Cd2SSe [I41/amd], at 2 GPa; HSE03; volume: 21 Å³/atom
ScInAl2N4 [I-4]; LDA; formation energy: -1.3 eV/atom
lithium lutetium scandium sulfide Li3Lu2ScS6 [P-31m, no. 162]; r2SCAN; calculated band gap: 2.1 eV
BiSbTe5 [Cm], -2% uniaxial strain along [010]; rVV10; lowest optical phonon at the zone centre (negative if imaginary): 33.61 cm⁻¹